Simulation summary

According to SCAN, Ni3Al (trinickel aluminide) in I4/mmm (remark: doubtful: it includes the strain energy of another functional's geometry) has a ΔE_f of -0.43 eV atom⁻¹. As measured, Ni3Al (Cu3Au type, Pm-3m) has a formation enthalpy of -37.6 kcal/mol.
At the DFT (r2SCAN) level, Fe2Pt3Ni7 in C2/m shows a ΔE_f of -0.19 eV atom⁻¹.
According to DFT-PBEsol, ordered Ga1.25Al0.75NAs in R3m has a ΔE_f of -0.25 eV atom⁻¹.
According to DFT (r2SCAN), Li4RuO4 in I4/m has a ΔE_f of -1.73 eV atom⁻¹.
At the DFT-PBEsol level, ZnTiF6 (zinc hexafluorotitanate) in R-3 shows a ΔE_f of -3.01 eV atom⁻¹.
According to DFT-PBEsol, CdIn2GeAs4 in I-42m has a ΔE_f of -0.13 eV atom⁻¹.
According to WC, Cs2NaCoC6N6 in Fm-3m (remark: doubtful: it includes the strain energy of another functional's geometry) has a ΔE_f of -0.15 eV atom⁻¹.
At the DFT-PBEsol level, CsNaHgBi in R3m shows a ΔE_f of -0.25 eV atom⁻¹.
At the DFT (r2SCAN) level, HfAlNbN3 in P-3m1 (P-3m1 order with 0% unlike pairs) shows a ΔE_f of -1.40 eV atom⁻¹.
According to SevenNet-l3i5 (machine-learned potential), PdNi6In3Sn2 in P-3m1 has a ΔE_f of -0.14 eV atom⁻¹.
At the RPA@r2SCAN level, VCr2 in P21/m shows a ΔE_f of -0.04 eV atom⁻¹.
At the SCAN level, TiSnNbS6 in P-31c (remark: doubtful: it includes the strain energy of another functional's geometry) shows a ΔE_f of -0.98 eV atom⁻¹.
According to PET-OMat-S (machine-learned potential), BaCoCu2 in R-3m has a ΔE_f of 0.17 eV atom⁻¹.
According to DFT-PBEsol, Ba3Ge4 in Immm has a ΔE_f of -0.59 eV atom⁻¹.
At the DFT-PBEsol level, Ge2CdBi2 in I4/mmm shows a ΔE_f of 0.17 eV atom⁻¹.
At the DFT-PBEsol level, RuCoGe2Si2 in R-3m shows a ΔE_f of -0.27 eV atom⁻¹.